Simulation summary

Formula  System  Theory  Remark  Result
exchange reaction HfCl4(g) + SiH2Cl2(g) → HfHCl3(g) + SiHCl3(g)  -  ωB97M-V//ωB97X-D3(BJ)  not checked against measurements  reaction enthalpy at 298 K 100.1 kJ/mol; Gibbs energy of reaction at 100 °C and 1 bar 96.6 kJ/mol; Gibbs energy of reaction at 200 °C and 1 bar 95.4 kJ/mol; Gibbs energy of reaction at 300 °C and 1 bar 94.0 kJ/mol; Gibbs energy of reaction at 400 °C and 1 bar 92.6 kJ/mol
gas-phase reaction Rh(acac)(cod) → Rh(CH3)(cod) + CH3C(O)CHCO  acac: acetylacetonate, cod: 1,5-cyclooctadiene  ωB97M-V//PBE0-D3(BJ)  not checked against measurements  reaction enthalpy at 298 K 304.8 kJ/mol
gas-phase reaction Al(C2H5)2(CH3O) → AlH(C2H5)(CH3O) + C2H4  -  RPBE//PBE0-D3(BJ)  the same calculation in ωB97M-V missed its lab check  reaction enthalpy at 298 K 96.7 kJ/mol
the gas-phase reaction Al(CH3CH(CH2)CH3)2I → Al(CH3CH(CH2)CH3)(CH3CHCH2)I + CH3  -  r²SCAN+rVV10//PBE0-D3(BJ)  not checked against measurements  reaction enthalpy at 298 K 284.0 kJ/mol
gas-phase reaction Hf(CH3)2Cp2 + cyclo[OSiH2OSiH2OSiH2] → Hf(OSiH2OSiH2OSiH2(cyclo[CHCHCHCHCH]))(CH3)2Cp  second reactant: a molecular model of a siloxane ring of three Si; surface modeled: silica  PW6B95-D3(BJ)//ωB97X-D3(BJ)  not checked against measurements  reaction enthalpy at 298 K 56.2 kJ/mol
the gas-phase reaction MoO2Br2 + Si(OH)2(OSiH3)2 → MoO2(OSi(OH)(OSiH3)2)Br + HBr  second reactant: a molecular model of a geminal silanol; surface modeled: silica  ωB97M-V//ωB97X-D3(BJ)  not checked against measurements  reaction enthalpy at 298 K -0.6 kJ/mol; Gibbs energy of reaction at 100 °C and 1 bar 16.4 kJ/mol; Gibbs energy of reaction at 200 °C and 1 bar 21.5 kJ/mol; Gibbs energy of reaction at 300 °C and 1 bar 26.7 kJ/mol; Gibbs energy of reaction at 400 °C and 1 bar 31.8 kJ/mol
gas-phase reaction Mo(acac)3 + NH3 → Mo(NH2)(acac)2 + Hacac  acac: acetylacetonato  r²SCAN-D4//PBE0-D3(BJ)  not checked against measurements  reaction enthalpy at 298 K 162.4 kJ/mol
exchange reaction WOF4(g) + AlCl3(g) → WOClF3(g) + AlCl2F(g)  -  PBE0-D3(BJ)//ωB97X-D3(BJ)  not checked against measurements  reaction enthalpy at 298 K 1.6 kJ/mol
exchange reaction TaF5(g) + SiH(CH3)3(g) → TaHF4(g) + SiF(CH3)3(g)  -  PW6B95-D3(BJ)//ωB97X-D3(BJ)  not checked against measurements  reaction enthalpy at 298 K 16.4 kJ/mol
gas-phase formation of Hf(NH2NH)Cl3 and HCl from HfCl4 and N2H4 by protonolysis  -  r²SCAN-D4//ωB97X-D3(BJ)  the same calculation in ωB97M-V missed its lab check on transition metals' reaction enthalpies  reaction enthalpy at 298 K 21.1 kJ/mol
silyl-transfer reaction MoBr4 + Si2H6 → Mo(SiH3)Br3 + SiH3Br in the gas phase  -  ωB97M-V//ωB97X-D3(BJ)  not checked against measurements  reaction enthalpy at 298 K -4.7 kJ/mol; Gibbs energy of reaction at 100 °C and 1 bar -9.8 kJ/mol; Gibbs energy of reaction at 200 °C and 1 bar -11.3 kJ/mol; Gibbs energy of reaction at 300 °C and 1 bar -12.8 kJ/mol; Gibbs energy of reaction at 400 °C and 1 bar -14.2 kJ/mol
gas-phase reaction Zr(NEt2)4 + HF → ZrF(NEt2)3 + HNEt2  -  ωB97M-V//PBE0-D3(BJ)  not checked against measurements  reaction enthalpy at 298 K -131.4 kJ/mol; Gibbs energy of reaction at 298 K and 1 bar -140 kJ/mol; Gibbs energy of reaction at 500 K and 1 bar -147 kJ/mol; Gibbs energy of reaction at 700 K and 1 bar -155 kJ/mol
the gas-phase protolysis IrF6 + CH3OH → Ir(CH3O)F5 + HF  -  PBE0-D3(BJ)//ωB97X-D3(BJ)  the same calculation in ωB97M-V missed its lab check on transition metals' reaction enthalpies; strong spin-orbit coupling is left out  reaction enthalpy at 298 K -65.5 kJ/mol
the gas-phase reaction Al(CH3CH(CH2)CH3)2(Me-amd) → Al(CH3CH(CH2)CH3)2 + Me-amd  Me-amd: N,N'-dimethylacetamidinate  rev-vdW-DF2//PBE0-D3(BJ)  not checked against measurements  reaction enthalpy at 298 K 469.3 kJ/mol
the gas-phase reaction MoH2Cp2 + HOSiH2OSiH2OH → MoH(OSiH2OSiH2OH)Cp2 + H2  second reactant: a molecular model of a pair of neighbouring silanols; surface modeled: silica  PBE0-D3(BJ)//ωB97X-D3(BJ)  not checked against measurements  reaction enthalpy at 298 K -11.0 kJ/mol
silyl-transfer reaction Ti(CH3)Cl3 + SiH4 → Ti(SiH3)(CH3)Cl2 + HCl in the gas phase  -  PW6B95-D3(BJ)//ωB97X-D3(BJ)  not checked against measurements  reaction enthalpy at 298 K 182.2 kJ/mol
the gas-phase reaction CH3OH → CH2OH + H  -  RPBE//PBE0-D3(BJ)  not checked against measurements  reaction enthalpy at 298 K 373.0 kJ/mol
the gas-phase silylation IrCl(CO)3 + SiH4 → Ir(SiH3)(CO)3 + HCl  -  PW6B95-D3(BJ)//ωB97X-D3(BJ)  not checked against measurements  reaction enthalpy at 298 K 32.7 kJ/mol
gas-phase reaction GeCl3(NEtMe) → GeCl3(NHMe) + C2H4  -  ωB97M-V//PBE0-D3(BJ)  not checked against measurements  reaction enthalpy at 298 K 80.1 kJ/mol; Gibbs energy of reaction at 298 K and 1 bar 30 kJ/mol; Gibbs energy of reaction at 500 K and 1 bar -6 kJ/mol; Gibbs energy of reaction at 700 K and 1 bar -41 kJ/mol
exchange reaction TiBr4(g) + SiH2I2(g) → TiBr3I(g) + SiH2BrI(g)  -  CCSD(T)//ωB97X-D3(BJ)  not checked against measurements  reaction enthalpy at 298 K -2.1 kJ/mol
gas-phase abstraction Rh(acac)(cod) + OH → Rh(cyclo[CH2CH2CHCHCH2CHCHCH])(acac) + H2O  acac: acetylacetonate, cod: 1,5-cyclooctadiene  ωB97M-V//ωB97X-D3(BJ)  this method missed its lab check on transition metals' reaction enthalpies  reaction enthalpy at 298 K -120.4 kJ/mol; Gibbs energy of reaction at 100 °C and 1 bar -129.0 kJ/mol; Gibbs energy of reaction at 200 °C and 1 bar -131.3 kJ/mol; Gibbs energy of reaction at 300 °C and 1 bar -133.7 kJ/mol; Gibbs energy of reaction at 400 °C and 1 bar -136.1 kJ/mol
gas-phase reaction AlH2(N(CH3)2) → AlH(N(CH3)2) + H  -  RPBE//PBE0-D3(BJ)  not checked against measurements  reaction enthalpy at 298 K 328.5 kJ/mol
gas-phase reaction Rh(C2H4)2(acac) → Rh(C2H4)2 + acac  acac: acetylacetonate  CCSD(T)//PBE0-D3(BJ)  not checked against measurements  reaction enthalpy at 298 K 381.3 kJ/mol
gas-phase reaction TaMe5 + HF → TaMe4F + CH4  -  ωB97M(2)//PBE0-D3(BJ)  -  reaction enthalpy at 298 K -211.0 kJ/mol